Relaxed structures from a DFT study of Cr on Ga's site at the As core of the Lomer edge dislocation in GaAs (F-43m)

They can include metastable forms and reference structures, such as a clean host or a free molecule. Learned potentials proposed many of the starting structures, and made any amorphous part.

The defect in the dipole's cell (As280CrGa279, net moment 3 μB), relaxed in r2SCAN:
560
Lattice="19.9079 -20.1493 -2.0116 19.9108 20.1493 1.9971 0 0 16.0337" pbc="T T T"
Ga 19.937 -18.013 -0.04
As 22.038 -16.556 -0.03
As 18.068 -16.517 -0.011
Ga 24.447 -12.264 0.003
Ga 16.56 -12.162 -0.018
Ga 20.443 -12.248 -0.008
Ga 12.636 -11.983 -0.007
As 26.523 -10.871 -0.004
As 18.534 -10.756 -0.008
As 22.457 -10.809 -0.007
As 10.62 -10.676 -0.005
As 14.651 -10.693 -0.013
Ga 8.632 -6.673 -0.003
Ga 12.599 -6.677 -0.006
Ga 16.497 -6.564 -0.007
Ga 20.367 -6.476 -0.008
Ga 24.377 -6.467 -0.009
Ga 28.468 -6.377 -0.009
Ga 32.576 -6.385 -0.01
As 10.616 -5.363 -0.004
As 6.726 -5.222 -0.004
As 14.503 -5.224 -0.005
As 18.354 -5.037 -0.007
As 22.317 -5.027 -0.008
As 26.356 -4.974 -0.01
As 34.683 -4.986 -0.01
As 30.522 -4.856 -0.01
Ga 9.392 -1.235 -0.004
Ga 11.828 -1.235 -0.004
Ga 5.534 -0.81 -0.008
Ga 15.677 -0.821 -0.006
Ga 1.498 -0.713 -0.023
Ga 19.691 -0.742 -0.007
Ga 23.727 -0.698 -0.009
Ga 37.281 -0.742 0.001
Ga 27.818 -0.62 -0.011
Ga 33.22 -0.629 -0.012
As 19.55 -19.405 1.987
Ga 18.294 -15.1 1.995
Ga 22.254 -15.146 1.988
As 20.328 -13.673 1.995
As 24.344 -13.736 1.993
As 16.479 -13.524 1.997
Ga 18.53 -9.362 1.997
Ga 22.454 -9.365 1.996
Ga 26.504 -9.387 1.999
Ga 10.617 -9.333 1.999
Ga 14.633 -9.343 1.993
As 8.608 -8.016 2
As 12.63 -8.023 1.996
As 16.578 -7.934 1.997
As 20.469 -7.9 1.996
As 24.464 -7.927 1.996
As 28.514 -7.872 1.996
Ga 10.615 -4.031 2
Ga 6.84 -3.857 1.998
Ga 14.384 -3.863 1.999
Ga 18.158 -3.625 1.997
Ga 22.129 -3.596 1.996
Ga 26.219 -3.518 1.994
Ga 34.812 -3.536 1.998
Ga 30.522 -3.362 1.994
As 8.79 -2.512 2
As 12.437 -2.512 1.999
As 5.115 -2.206 1.998
As 16.109 -2.214 1.998
As 20.047 -2.148 1.997
As 24.057 -2.117 1.995
As 36.966 -2.142 2.005
As 28.222 -2.023 1.994
As 32.818 -2.029 1.994
Ga 8.177 1.911 2
Ga 13.049 1.91 1.998
Ga 4.043 2.104 1.997
Ga 17.18 2.098 1.997
Ga 21.192 2.146 1.996
Ga 25.13 2.206 1.996
Ga 35.918 2.196 1.984
Ga 28.793 2.681 1.993
Ga 32.259 2.68 1.992
As 10.615 3.106 2
As 6.236 3.47 1.999
As 14.993 3.466 1.999
As 19.098 3.583 1.997
As 23.069 3.637 1.996
As 26.771 3.932 1.994
As 34.283 3.929 1.991
As 30.527 4.278 1.993
Ga 8.605 7.721 2.003
Ga 12.636 7.717 2
Ga 16.712 7.864 1.998
Ga 20.705 7.899 1.997
Ga 24.599 8.008 1.995
Ga 28.514 8.17 1.993
As 10.62 9.243 2.002
As 14.632 9.263 1.999
As 18.69 9.336 1.998
As 22.612 9.396 1.995
As 26.506 9.471 1.994
Ga 24.643 13.588 1.995
Ga 16.76 13.676 2
Ga 20.771 13.673 1.997
As 18.818 15.118 1.998
As 22.783 15.113 1.996
Ga 19.949 -18 4.001
As 22.041 -16.563 4
As 18.07 -16.515 4
Ga 20.441 -12.251 4.001
Ga 24.429 -12.286 3.999
Ga 16.547 -12.146 4.002
Ga 12.632 -11.98 4.004
As 26.51 -10.884 3.998
As 18.532 -10.756 4.002
As 22.453 -10.812 3.999
As 10.616 -10.674 4.005
As 14.64 -10.682 4.003
Ga 8.632 -6.673 4.004
Ga 12.602 -6.682 4.003
Ga 16.496 -6.566 4.002
Ga 20.366 -6.476 4
Ga 24.377 -6.466 3.999
Ga 28.469 -6.375 3.998
Ga 32.577 -6.385 3.999
As 10.618 -5.366 4.004
As 6.726 -5.219 4.003
As 14.502 -5.225 4.003
As 18.353 -5.038 4.001
As 22.316 -5.027 4
As 26.356 -4.974 3.998
As 34.686 -4.985 4.001
As 30.524 -4.855 3.998
Ga 9.397 -1.237 4.004
Ga 11.832 -1.238 4.004
Ga 5.549 -0.817 4.005
Ga 15.677 -0.822 4.002
Ga 1.539 -0.736 4.006
Ga 19.691 -0.742 4.001
Ga 23.727 -0.698 4
Ga 37.316 -0.704 3.993
Ga 27.818 -0.621 3.998
Ga 33.228 -0.624 3.996
As 7.747 0.53 4.005
As 13.48 0.53 4.002
As 3.673 0.7 4.004
As 17.554 0.694 4.001
As 21.585 0.745 4
As 25.622 0.817 4
As 35.425 0.814 3.994
As 29.282 1.343 3.998
As 31.769 1.344 3.997
Ga 10.615 4.632 4.004
Ga 6.4 4.911 4.005
Ga 14.831 4.909 4.003
Ga 18.885 5.007 4.001
Ga 22.852 5.053 4.001
Ga 26.681 5.306 3.998
Ga 34.374 5.302 3.995
Ga 30.527 5.578 3.997
As 8.58 6.213 4.005
As 12.651 6.212 4.004
As 16.796 6.411 4.003
As 20.815 6.476 4.001
As 24.666 6.631 3.999
As 28.517 6.838 3.999
As 32.538 6.835 3.996
Ga 10.616 10.746 4.006
Ga 14.641 10.752 4.004
Ga 18.689 10.781 4.003
Ga 22.613 10.79 4
Ga 26.516 10.818 3.999
As 16.677 12.217 4.004
As 20.671 12.249 4.001
As 24.564 12.219 3.999
As 12.628 12.269 4.006
Ga 22.973 16.541 3.989
Ga 19.003 16.552 4
As 21.078 18.021 3.99
As 19.55 -19.405 6.014
Ga 18.294 -15.1 6.006
Ga 22.254 -15.146 6.013
As 20.328 -13.673 6.006
As 24.344 -13.737 6.005
As 16.479 -13.524 6.008
Ga 18.529 -9.362 6.007
Ga 22.454 -9.365 6.003
Ga 26.504 -9.388 5.998
Ga 10.616 -9.332 6.01
Ga 14.633 -9.342 6.012
As 8.607 -8.014 6.01
As 12.629 -8.023 6.01
As 16.578 -7.934 6.008
As 20.469 -7.9 6.005
As 24.464 -7.927 6.002
As 28.514 -7.872 5.999
Ga 10.617 -4.031 6.008
Ga 6.843 -3.86 6.009
Ga 14.385 -3.863 6.008
Ga 18.159 -3.625 6.005
Ga 22.129 -3.596 6.004
Ga 26.22 -3.519 6.002
Ga 34.825 -3.524 6
Ga 30.524 -3.362 6.001
As 8.792 -2.513 6.008
As 12.439 -2.513 6.008
As 5.119 -2.209 6.011
As 16.109 -2.214 6.006
As 20.047 -2.148 6.005
As 24.057 -2.117 6.004
As 36.989 -2.12 5.999
As 28.222 -2.023 6.002
As 32.824 -2.026 6
Ga 8.179 1.91 6.01
Ga 13.048 1.91 6.007
Ga 4.05 2.099 6.012
Ga 17.179 2.098 6.005
Ga 21.192 2.145 6.004
Ga 25.129 2.206 6.004
Ga 35.921 2.202 5.999
Ga 28.793 2.681 6.002
Ga 32.259 2.681 6.001
As 10.614 3.106 6.008
As 6.237 3.469 6.01
As 14.992 3.466 6.007
As 19.098 3.583 6.006
As 23.068 3.636 6.005
As 26.77 3.932 6.003
As 34.282 3.931 6
As 30.526 4.278 6.002
Ga 8.598 7.717 6.009
Ga 12.633 7.716 6.008
Ga 16.711 7.864 6.007
Ga 20.704 7.899 6.005
Ga 24.598 8.008 6.004
Ga 28.511 8.173 6.003
As 10.615 9.24 6.008
As 14.63 9.262 6.008
As 18.69 9.335 6.007
As 22.611 9.397 6.004
As 26.503 9.474 6.005
Ga 24.64 13.595 6
Ga 16.763 13.678 6.007
Ga 20.775 13.675 6.005
As 18.823 15.121 6.006
As 22.78 15.125 5.998
Ga 19.938 -18.014 8.042
As 22.038 -16.556 8.031
As 18.069 -16.518 8.012
Ga 24.447 -12.264 7.996
Ga 16.56 -12.162 8.022
Ga 20.443 -12.248 8.01
Ga 12.636 -11.982 8.014
As 26.523 -10.871 8
As 18.534 -10.756 8.012
As 22.457 -10.809 8.006
As 10.62 -10.675 8.014
As 14.651 -10.693 8.018
Ga 8.631 -6.672 8.015
Ga 12.599 -6.677 8.013
Ga 16.497 -6.564 8.012
Ga 20.367 -6.476 8.009
Ga 24.377 -6.467 8.006
Ga 28.468 -6.377 8.005
Ga 32.576 -6.385 8.002
As 10.616 -5.363 8.013
As 6.725 -5.218 8.015
As 14.503 -5.224 8.012
As 18.354 -5.037 8.01
As 22.317 -5.027 8.008
As 26.356 -4.974 8.006
As 34.686 -4.986 7.999
As 30.523 -4.856 8.004
Ga 9.397 -1.237 8.012
Ga 11.831 -1.238 8.013
Ga 5.549 -0.817 8.017
Ga 15.677 -0.822 8.01
Ga 1.539 -0.737 8.018
Ga 19.691 -0.743 8.009
Ga 23.727 -0.698 8.008
Ga 37.316 -0.704 8.005
Ga 27.818 -0.621 8.007
Ga 33.228 -0.624 8.005
As 7.747 0.53 8.015
As 13.48 0.529 8.011
As 3.673 0.7 8.02
As 17.554 0.694 8.009
As 21.585 0.744 8.009
As 25.622 0.817 8.008
As 35.425 0.814 8.003
As 29.282 1.343 8.006
As 31.769 1.343 8.005
Ga 10.615 4.632 8.013
Ga 6.4 4.91 8.016
Ga 14.831 4.908 8.011
Ga 18.885 5.007 8.01
Ga 22.852 5.053 8.009
Ga 26.681 5.306 8.007
Ga 34.374 5.302 8.006
Ga 30.527 5.577 8.006
As 8.58 6.213 8.013
As 12.651 6.211 8.012
As 16.796 6.41 8.011
As 20.815 6.476 8.009
As 24.666 6.63 8.008
As 28.517 6.837 8.007
As 32.538 6.835 8.005
Ga 10.615 10.744 8.012
Ga 14.642 10.753 8.011
Ga 18.69 10.782 8.011
Ga 22.614 10.792 8.008
Ga 26.513 10.823 8.008
As 16.679 12.218 8.011
As 24.56 12.227 8.008
As 12.627 12.267 8.012
As 20.672 12.252 8.009
Ga 22.98 16.53 8.009
Ga 19.01 16.553 8.01
As 21.089 18.006 8.009
Ga 18.332 -15.134 10.035
Ga 22.311 -15.093 10.014
As 20.344 -13.672 10.012
As 24.384 -13.701 9.999
As 16.505 -13.551 10.03
Ga 18.532 -9.361 10.016
Ga 22.457 -9.365 10.011
Ga 26.505 -9.387 10.009
Ga 10.617 -9.332 10.017
Ga 14.632 -9.338 10.016
As 8.608 -8.016 10.018
As 12.628 -8.02 10.016
As 16.579 -7.933 10.016
As 20.471 -7.899 10.013
As 24.465 -7.927 10.011
As 28.515 -7.872 10.009
Ga 10.614 -4.029 10.018
Ga 6.84 -3.857 10.02
Ga 14.384 -3.862 10.017
Ga 18.159 -3.625 10.014
Ga 22.129 -3.596 10.012
Ga 26.22 -3.519 10.011
Ga 34.812 -3.536 10.002
Ga 30.521 -3.363 10.009
As 8.789 -2.511 10.017
As 12.437 -2.511 10.018
As 5.115 -2.205 10.024
As 16.109 -2.213 10.015
As 20.047 -2.148 10.014
As 24.057 -2.117 10.012
As 36.966 -2.143 9.992
As 28.222 -2.023 10.011
As 32.818 -2.03 10.006
Ga 8.177 1.911 10.02
Ga 13.049 1.91 10.015
Ga 4.043 2.104 10.027
Ga 17.18 2.098 10.014
Ga 21.192 2.145 10.013
Ga 25.13 2.205 10.013
Ga 35.918 2.196 10.013
Ga 28.793 2.681 10.011
Ga 32.26 2.68 10.01
As 10.615 3.106 10.018
As 6.237 3.47 10.021
As 14.993 3.466 10.015
As 19.098 3.583 10.014
As 23.069 3.636 10.013
As 26.771 3.932 10.011
As 34.283 3.929 10.01
As 30.527 4.277 10.01
Ga 8.604 7.72 10.015
Ga 12.635 7.716 10.016
Ga 16.713 7.864 10.015
Ga 20.705 7.899 10.013
Ga 24.599 8.008 10.012
Ga 28.513 8.171 10.011
As 10.619 9.242 10.016
As 14.632 9.263 10.015
As 18.691 9.335 10.014
As 22.612 9.397 10.012
As 26.505 9.473 10.011
Ga 24.64 13.595 10.015
Ga 16.763 13.678 10.015
Ga 20.775 13.675 10.015
As 18.823 15.121 10.014
As 22.78 15.125 10.02
As 19.445 -19.425 10.058
Cr 20.106 -18.069 12.016
As 18.166 -16.631 12.017
As 22.077 -16.465 12.018
Ga 24.447 -12.265 12.016
Ga 16.555 -12.152 12.019
Ga 20.445 -12.249 12.017
Ga 12.636 -11.982 12.02
As 26.523 -10.871 12.015
As 18.536 -10.755 12.019
As 22.458 -10.809 12.016
As 10.62 -10.676 12.021
As 14.647 -10.687 12.019
Ga 8.632 -6.673 12.022
Ga 12.6 -6.677 12.02
Ga 16.497 -6.564 12.019
Ga 20.367 -6.476 12.017
Ga 24.378 -6.467 12.015
Ga 28.468 -6.377 12.014
Ga 32.576 -6.385 12.012
As 10.616 -5.363 12.021
As 6.726 -5.222 12.023
As 14.503 -5.223 12.021
As 18.354 -5.037 12.018
As 22.317 -5.027 12.017
As 26.356 -4.974 12.015
As 34.683 -4.986 12.01
As 30.522 -4.856 12.014
Ga 9.392 -1.235 12.021
Ga 11.828 -1.235 12.022
Ga 5.534 -0.81 12.03
Ga 15.677 -0.821 12.019
Ga 1.499 -0.714 12.046
Ga 19.691 -0.742 12.018
Ga 23.727 -0.698 12.017
Ga 37.28 -0.743 11.996
Ga 27.818 -0.62 12.015
Ga 33.22 -0.629 12.012
As 7.741 0.532 12.025
As 13.48 0.53 12.02
As 3.658 0.713 12.04
As 17.554 0.694 12.018
As 21.586 0.744 12.017
As 25.623 0.816 12.017
As 35.411 0.802 12.011
As 29.282 1.344 12.015
As 31.768 1.341 12.013
Ga 10.622 4.633 12.021
Ga 6.416 4.919 12.021
Ga 14.834 4.909 12.019
Ga 18.887 5.007 12.018
Ga 22.854 5.053 12.017
Ga 26.684 5.306 12.015
Ga 34.385 5.296 12.017
Ga 30.534 5.576 12.015
As 8.592 6.218 12.02
As 12.656 6.213 12.02
As 16.798 6.411 12.019
As 20.816 6.476 12.018
As 24.669 6.631 12.016
As 28.522 6.836 12.015
As 32.548 6.831 12.015
Ga 10.617 10.746 12.02
Ga 14.642 10.752 12.019
Ga 18.689 10.781 12.018
Ga 22.613 10.79 12.017
Ga 26.516 10.818 12.015
As 16.678 12.217 12.018
As 20.671 12.25 12.017
As 24.563 12.219 12.016
As 12.629 12.269 12.019
Ga 22.974 16.541 12.029
Ga 19.003 16.552 12.02
As 21.078 18.02 12.028
As 19.445 -19.423 13.976
Ga 18.332 -15.135 14
Ga 22.312 -15.092 14.022
As 20.344 -13.671 14.022
As 24.384 -13.7 14.033
As 16.505 -13.551 14.008
Ga 18.532 -9.361 14.022
Ga 22.457 -9.365 14.021
Ga 26.505 -9.387 14.021
Ga 10.617 -9.332 14.025
Ga 14.632 -9.338 14.022
As 8.608 -8.016 14.026
As 12.628 -8.02 14.024
As 16.579 -7.933 14.023
As 20.471 -7.899 14.022
As 24.465 -7.927 14.02
As 28.515 -7.872 14.02
Ga 10.614 -4.029 14.025
Ga 6.841 -3.859 14.026
Ga 14.384 -3.862 14.025
Ga 18.159 -3.625 14.022
Ga 22.129 -3.596 14.021
Ga 26.219 -3.519 14.019
Ga 34.814 -3.536 14.017
Ga 30.522 -3.363 14.018
As 8.789 -2.511 14.025
As 12.436 -2.511 14.026
As 5.113 -2.213 14.028
As 16.109 -2.213 14.023
As 20.047 -2.148 14.022
As 24.057 -2.117 14.021
As 36.961 -2.141 14.016
As 28.221 -2.024 14.019
As 32.816 -2.031 14.017
Ga 8.186 1.914 14.027
Ga 13.05 1.911 14.024
Ga 17.181 2.098 14.022
Ga 21.194 2.146 14.021
Ga 4.046 2.152 14.029
Ga 25.134 2.206 14.021
Ga 35.95 2.18 14.015
Ga 28.8 2.685 14.019
Ga 32.275 2.674 14.017
As 10.621 3.107 14.025
As 6.256 3.482 14.027
As 14.994 3.466 14.024
As 19.1 3.583 14.022
As 23.072 3.636 14.022
As 26.776 3.933 14.019
As 34.307 3.916 14.017
As 30.542 4.274 14.018
Ga 8.606 7.721 14.026
Ga 12.637 7.717 14.025
Ga 16.713 7.864 14.023
Ga 20.705 7.899 14.022
Ga 24.599 8.008 14.02
Ga 28.514 8.171 14.019
As 10.621 9.243 14.025
As 14.633 9.264 14.024
As 18.691 9.336 14.023
As 22.612 9.396 14.021
As 26.505 9.472 14.02
Ga 24.643 13.588 14.02
Ga 16.76 13.676 14.023
Ga 20.772 13.673 14.022
As 18.818 15.118 14.022
As 22.783 15.113 14.022
As 7.741 0.531 16.029
As 13.48 0.53 16.028
As 3.658 0.713 16.018
As 17.554 0.695 16.026
As 21.586 0.745 16.026
As 25.623 0.817 16.025
As 35.411 0.802 16.019
As 29.282 1.344 16.022
As 31.768 1.341 16.023
Ga 10.622 4.634 16.03
Ga 6.416 4.92 16.034
Ga 14.834 4.909 16.028
Ga 18.887 5.007 16.026
Ga 22.854 5.053 16.026
Ga 26.684 5.306 16.023
Ga 34.385 5.296 16.017
Ga 30.534 5.576 16.021
As 8.593 6.218 16.032
As 12.656 6.213 16.029
As 16.798 6.411 16.028
As 20.816 6.476 16.026
As 24.669 6.63 16.024
As 28.523 6.835 16.022
As 32.548 6.831 16.02
Ga 10.617 10.746 16.03
Ga 14.642 10.753 16.029
Ga 18.688 10.781 16.027
Ga 22.613 10.79 16.025
Ga 26.515 10.818 16.024
As 16.677 12.217 16.028
As 20.671 12.249 16.026
As 24.563 12.219 16.024
As 12.629 12.27 16.029
Ga 18.996 16.548 16.027
Ga 22.976 16.526 16.026
As 21.08 17.993 16.026
